DFT results

gaseous S(OH)(OEt)⁻, doublet, rearranged, anion of: ethoxo(hydroxo)sulfur by ωB97X-D3(BJ) -> Hirshfeld charge q(S) -0.36 e, Hirshfeld spin on S 0.63